DFT results

Within rev-vdW-DF2, the band of the O-H stretch of weakly hydrogen-bonded OH bonded to La and Si (mixed with the O-H stretch of weakly hydrogen-bonded OH bonded to Si; one mode per cell) at the reacting site after the step La-O-H* + Hf(NMe2)4 → La-O-Hf(NMe2)3* + HNMe2 (earlier: LaCp3 binds at O-H and loses Cp as CpH, then H2O replaces the grafted group's Cp with OH, releasing CpH (twice)) on (101)-oriented alpha-cristobalite SiO2 with 4.9 Q3 Si-OH surface sites per nm² (cell area 1.6 nm²) (remark: other bonds also changed, which the equation doesn't show; the product may have lower forms) is found to have an avg. bond length (stretching bonds) of 0.982 angstrom.

The band of the symmetric C-H stretch of CH3 bonded to Si (one mode per cell) at the reacting site after the step SiMe3* → SiMe2* + Me* (earlier: SiMe3(NMe2) dissociates at its bond to NMe2) on adsorbate-free Ru(0001) (cell area 1.0 nm²) was studied in DFT-PBEsol (remark: the product may have lower forms), where its avg. bond length (stretching bonds) equals 1.104 angstrom.

Within DFT-PBEsol, the band of the O-H stretch of hydrogen-bonded OH bonded to two Hf (one mode per cell) at the reacting site before the step OH* + MeSO3H → O3SMe* + H2O on hydroxylated monoclinic HfO2(-111), with 2.3 terminal OH and 2.3 bridging OH per nm² (1.3 nm² cell) is found to have an avg. bond length (stretching bonds) of 1.030 angstrom.

The band of the antisymmetric Al-O stretch of O bonded to three Al (one mode per cell) at the reacting site after the step O-SiMe3* + Al2Me6 → O-Al2Me5* + SiMe4 (earlier: SiMe3(NMe2) binds at O-H and loses NMe2 as HNMe2) on hydroxyl-covered (0001) face of alpha-Al2O3 with 15.3 bridged OH groups/nm² (cell area 1.4 nm²) was studied in DFT-PBEsol (remark: the product may have lower forms), where its avg. bond length (stretching bonds) equals 1.789 angstrom.

Within rev-vdW-DF2, the band of the Ga-O stretch of OH bonded to Ga and In (one mode per cell) at the reacting site after the step O-SiH2(NHtBu)* + H2O → O-SiH2(OH)* + tBuNH2 (earlier: SiH2(NHtBu)2 binds at O-H and loses NHtBu as tBuNH2) on amorphous InGaZnO4 with a surface OH density of 6.9 nm⁻² (cell area 1.2 nm²) (remark: one small patch, and a learned potential made the glass; the product may have lower forms) is found to have an avg. bond length (stretching bonds) of 1.900 angstrom.

Within r2SCAN+rVV10, the band of the Hf-N stretch of N bonded to two C and Hf (mixed with the rock of CH3 bonded to N; one mode per cell) at the reacting site before the step N-Hf(NH2)(NMe2)2* + NH3 → N-Hf(NH2)2(NMe2)* + HNMe2 (earlier: Hf(NMe2)4 binds at N-H and loses NMe2 as HNMe2, then NH3 replaces the grafted group's NMe2 with NH2, releasing HNMe2) on β-Si3N4(0001) with NH2 and NH coverages of 6.0 and 6.0 nm⁻² (cell area 1.5 nm²) is found to have an avg. bond length (stretching bonds) of 2.057 angstrom, a longitudinal interatomic force constant (Cartesian IFC) of the bond of 15.5 eV/Å² and a contribution of the assigned motion to the band of 35 %.

The band of the symmetric Si-O stretch of O bonded to two Si (mixed with the symmetric Si-C stretch of CH3 bonded to Si; one mode per cell) at the reacting site after the step O-H* + SiMe3(NMe2) → O-SiMe3* + HNMe2 on Si(100)-(2×1) with coadsorbed OH and H (one pair per dimer, all OH along one edge of the dimer row) (cell area 1.2 nm²) was studied in rev-vdW-DF2 (remark: the product may have lower forms), where its avg. bond length (stretching bonds) equals 1.669 angstrom.

Within rev-vdW-DF2, the band of the Ge-Si stretch of SiH3 bonded to Ge (one mode per cell) at the reacting site after the step SiH4(g) → SiH3* + H* (at the two atoms of one dimer (bare Ge and bare Ge)) on Ge(001)-(2×1):Cl surface (termination intact outside the sites involved) (cell area 2.6 nm²) (remark: the product may have lower forms) is found to have an avg. bond length (stretching bonds) of 2.415 angstrom.

The band of the O-H stretch of weakly hydrogen-bonded OH bonded to Ga (one mode per cell) at the reacting site after the step O-H* + SiMe3(NMe2) → O-SiMe3* + HNMe2 on (OH + H)/GaAs(110) at full coverage (one OH atop each surface Ga, one H atop each surface As) (cell area 1.4 nm²) was studied in r2SCAN+rVV10 (remark: the product may have lower forms), where its avg. bond length (stretching bonds) equals 0.963 angstrom, its longitudinal interatomic force constant (Cartesian IFC) of the bond equals 49.1 eV/Å² and its H-bond length d(H···C) equals 2.58 angstrom.

The band of the N-H stretch of weakly hydrogen-bonded NH bonded to three Ga (one mode per cell) at the reacting site before the step N-H* + HfCl4 → N-HfCl3* + HCl on GaN(10-10), with one NH2 on each top Ga and one H on each top N (1.0 nm² cell) was studied in r2SCAN+rVV10, where its avg. bond length (stretching bonds) equals 1.027 angstrom, its longitudinal interatomic force constant (Cartesian IFC) of the bond equals 37.3 eV/Å² and its H-bond length d(H···N) equals 2.27 angstrom.